At the LDA level, hexagonal Laves phase Mn2Co3Ge (P63/mmc) shows a net spin moment of 1.72 Bohr magnetons per atom.